Calculated properties

According to RPBE-D3//r2SCAN+rVV10, octafluorocyclobutane adsorbed on α-cristobalite SiO2(101) with 2.4 OSiMe3 and 2.4 OH per nm² (coverage 0.61 per nm², intact) (remark: not checked against measurements; distant slab atoms move, so it may depend on the cell's size; one of several forms of this termination) has an energy of adsorption, negative when adsorption is favorable of -0.03 eV.